{"formula": "IrAgSn4", "sg": "P4/mmm, tetragonal", "xc": "HSE06", "calculated energy gap [eV]": 0.00}
{"formula": "Sr3Au2Mg2P4", "sg": "P-3m1", "xc": "GGA-PBEsol", "Hill-averaged shear modulus G_H [GPa]": 42.50, "polycrystalline Young's modulus (Hill) [GPa]": 104.9, "second-order elastic constant C11 [GPa]": 141.6, "second-order elastic constant C12 [GPa]": 48.95, "second-order elastic constant C13 [GPa]": 32.40, "second-order elastic constant C33 [GPa]": 96.29}
{"formula": "PdTe2", "sg": "Pa-3, cubic", "xc": "HSE06", "calculated energy gap [eV]": 0.00, "experimental value": "PdTe2 (C6, P-3m1): band gap 0 eV (a metal, no gap)"}
{"formula": "Y3Ag2Ga", "sg": "P4/mmm, tetragonal", "xc": "rev-vdW-DF2", "volume [Å3/atom]": 23.3}
{"formula": "LiNa3I4", "sg": "I-42m, tetragonal", "xc": "GGA-PBEsol", "second-order elastic constant C33 [GPa]": 13.02, "second-order elastic constant C44 [GPa]": 2.97, "highest Γ-point phonon frequency of the simulation cell [cm⁻¹]": 273.9, "isotropic Poisson ratio (VRH)": 0.427, "longitudinal sound speed in the polycrystalline material [km/s]": 2.229, "aggregate shear-wave velocity V_S [km/s]": 0.795}
{"formula": "BaHfSe3", "sg": "R-3c, rhombohedral", "xc": "GGA-PBEsol", "remark": "doubtful", "average electron effective mass [m₀]": 0.26}
{"formula": "YLuTi2N2O4", "sg": "C2, monoclinic", "xc": "TM", "volume [Å3/atom]": 11.4}
{"formula": "gurimite (Ba3V2O8)", "case": "-1% equibiaxial strain in (0001)", "xc": "r²SCAN+SOC", "energy relative to the unstrained structure [meV atom⁻¹]": 1.301, "mean in-plane normal stress in the tension-positive convention [GPa]": -1.334}
{"formula": "rock-salt KBr", "xc": "r²SCAN", "a [Å]": 6.609, "density [g cm⁻³]": 2.739, "average nearest-neighbor distance [Å]": 3.304, "average distance from K to its 6 nearest neighbors [Å]": 3.304, "experimental value": "a = 6.59 Å (298 K), density 2.75 g/cm³ (NaCl type, 293 K, X-ray)"}
{"formula": "HfZr5Al3N3", "sg": "Cm", "xc": "r²SCAN", "remark": "without LO-TO splitting", "highest phonon wavenumber at q = 0 (without LO–TO splitting) [cm⁻¹]": 528}
{"formula": "ScNi2P2", "sg": "I4/mmm", "xc": "PET-OMat-S (machine-learned potential)", "K_0 [GPa]": 157}
{"formula": "GaAlBi2", "sg": "R3m, rhombohedral", "xc": "r²SCAN", "remark": "without LO-TO splitting", "highest phonon wavenumber at q = 0 (without LO–TO splitting) [cm⁻¹]": 288}
{"formula": "MgZr3", "sg": "I4/mmm, tetragonal", "case": "biaxially strained by +1.5% in the (001) plane, cell otherwise fixed", "xc": "EAM (force field)", "remark": "without LO-TO splitting", "highest phonon wavenumber at q = 0 (without LO–TO splitting) [cm⁻¹]": 284}
{"formula": "TaNb3TiN5", "sg": "P3m1, trigonal", "xc": "TM", "DOS within ~0.2 eV of E_F [states/eV per atom]": 0.313}
{"formula": "MgLa3Y2", "sg": "P4/mmm, tetragonal", "case": "+1.5% [110] uniaxial strain", "xc": "r²SCAN", "remark": "doubtful: it relaxed to a cell whose proportions differ from the given one's by over 8%; without LO-TO splitting", "highest phonon wavenumber at q = 0 (without LO–TO splitting) [cm⁻¹]": 208}
{"formula": "Cu2SnSiP4", "sg": "I-4", "xc": "r²SCAN+D3(BJ)", "calculated energy gap [eV]": 0.00}